hydroxylated MgO (111) surface carrying 13.1 bridging OH per square nanometre, reaction O-H* + TiCl4 → O-TiCl3* + HCl (first ligand exchange), 0.91 nm² supercell by r2SCAN+rVV10 → new Ti-O bond length in the product 1.77 Å